LiGaSTe (I212121, #24) | HISS | computed smallest valence-to-conduction band gap at the same k-point 3.366 eV | directional harmonic mean hole mass ⟨1/m_h*⟩⁻¹ 0.423 m₀
calcite-type ZnCO3, (11-20) plane strained biaxially by -1% | r²SCAN | computed smallest valence-to-conduction band gap at the same k-point 5.343 eV